We ran ωB97M-V//ωB97X-D3(BJ) on the gas-phase ligand exchange MoO2Br2 + SiCl4 → MoO2BrCl + SiBrCl3 and found that its Eckart tunneling factor at the highest transition state (100 °C) is 1, its Eckart tunneling factor at the highest transition state (200 °C) is 1, its Eckart tunneling factor at the highest transition state (300 °C) is 1 and its Eckart tunneling factor at the highest transition state (400 °C) is 1.

When the gas-phase reaction Hf(N(CH3)2)3Cp + SiH3NHSiH3 → Hf(N(SiH3)2)(N(CH3)2)2Cp + HN(CH3)2 (second reactant: a molecular model of an imide bridge; surface modeled: silicon nitride) is calculated with ωB97M-V//ωB97X-D3(BJ), the Eckart tunneling factor at the highest transition state (100 °C) is 1.9, the Eckart tunneling factor at the highest transition state (200 °C) is 1.5, the Eckart tunneling factor at the highest transition state (300 °C) is 1.3 and the Eckart tunneling factor at the highest transition state (400 °C) is 1.2.

When the gas-phase reaction HfCl4 + Si(NH2)3 → HfCl3 + SiCl(NH2)3 (second reactant: a molecular model of a K centre, which is a threefold Si with an unpaired electron; surface modeled: silicon nitride) is calculated with ωB97M-V//ωB97X-D3(BJ) (remark: another of the model's groups binds in the highest saddle, which may lie too low), the Eckart tunneling factor at the highest transition state (100 °C) is 1, the Eckart tunneling factor at the highest transition state (200 °C) is 1, the Eckart tunneling factor at the highest transition state (300 °C) is 1 and the Eckart tunneling factor at the highest transition state (400 °C) is 1.

We ran ωB97M-V//ωB97X-D3(BJ) on the gas-phase conversion of Al(CH3)2Cl to Al(SiHCl2)(CH3)Cl via silylation by SiH2Cl2 with release of CH4 and found that its Eckart tunneling factor at the highest transition state (100 °C) is 4.7, its Eckart tunneling factor at the highest transition state (200 °C) is 2.4, its Eckart tunneling factor at the highest transition state (300 °C) is 1.7 and its Eckart tunneling factor at the highest transition state (400 °C) is 1.5.

When the gas-phase insertion Pt(CH3)2(cod) + SiCl2 → Pt(SiCl2CH3)(CH3)(cod) (cod: 1,5-cyclooctadiene) is calculated with ωB97M-V//ωB97X-D3(BJ), the Eckart tunneling factor at the highest transition state (100 °C) is 1, the Eckart tunneling factor at the highest transition state (200 °C) is 1, the Eckart tunneling factor at the highest transition state (300 °C) is 1 and the Eckart tunneling factor at the highest transition state (400 °C) is 1.

When the gas-phase reaction Ru(chd)(CO)2 + Si(OH)(CH3)(OSiH3)2 → RuH(OSi(CH3)(OSiH3)2)(chd)(CO)2 (second reactant: a molecular model of a silanol beside a methyl; surface modeled: a low-k organosilicate; chd: 1,3-cyclohexadiene) is calculated with ωB97M-V//ωB97X-D3(BJ), the Eckart tunneling factor at the highest transition state (100 °C) is 2.6, the Eckart tunneling factor at the highest transition state (200 °C) is 1.8, the Eckart tunneling factor at the highest transition state (300 °C) is 1.5 and the Eckart tunneling factor at the highest transition state (400 °C) is 1.3.

We ran ωB97M-V//ωB97X-D3(BJ) on the gas-phase ligand exchange Ru(Me-amd)2(CO)2 + SiH2Cl2 → Ru(Me-amd)Cl(CO)2 + SiH2ClN(C(CH3)(NCH3))(CH3) (Me-amd: N,N'-dimethylacetamidinate) and found that its Eckart tunneling factor at the highest transition state (100 °C) is 1, its Eckart tunneling factor at the highest transition state (200 °C) is 1, its Eckart tunneling factor at the highest transition state (300 °C) is 1 and its Eckart tunneling factor at the highest transition state (400 °C) is 1.

We ran ωB97M-V//ωB97X-D3(BJ) on the gas-phase reaction Hf(CH3O)3Cp + SiH3OH → Hf(OSiH3)(CH3O)2Cp + CH3OH (second reactant: a molecular model of a lone silanol, in its smallest model; surface modeled: silica) and found that its Eckart tunneling factor at the highest transition state (100 °C) is 1, its Eckart tunneling factor at the highest transition state (200 °C) is 1, its Eckart tunneling factor at the highest transition state (300 °C) is 1 and its Eckart tunneling factor at the highest transition state (400 °C) is 1.